DFT results

When atokite (Pd3Sn) is calculated with PBEsol, the theoretical E_LUMO − E_HOMO is 0.000 eV.
We ran r²SCAN+SOC on a neutral missing Au atom (10-fold site) in Ag7Au4 (P-6m2, hexagonal) (33-atom supercell) and found that its density of states within about 0.4 eV of the Fermi energy is 0.271 states/eV per atom.
When Cr substituting for Ag (site 2 of 2) in Ag3PSe4 (Pmn21, orthorhombic) (substitution level 1/12) is calculated with SCAN+rVV10, the M_tot per cell is 5 μ_B and the largest single-site spin moment (m_max) is 4.087 μ_B.
We ran MVS on the (110) surface of GaNiPdTi (F-43m, cubic) (t_film = 6.4 Å) and found that its WF is 4.24 eV.